- monoclinic lithium thallium strontium bromide LiTlSrBr<sub>4</sub> (P2<sub>1</sub>/m): r²SCAN+rVV10 volume 30.6 Å^3/atom
- orthorhombic Cu<sub>2</sub>BSe<sub>3</sub> (Cmc2<sub>1</sub>): r2SCAN volume 18.1 Å^3/atom
- hexagonal calcium iron germanide CaFe<sub>3</sub>Ge<sub>2</sub> (P6<sub>3</sub>/mmc): r2SCAN volume 16.5 Å^3/atom
- orthorhombic Rh-Pt-Ga compound Rh<sub>5</sub>PtGa<sub>6</sub> (Immm): r2SCAN volume 13.8 Å^3/atom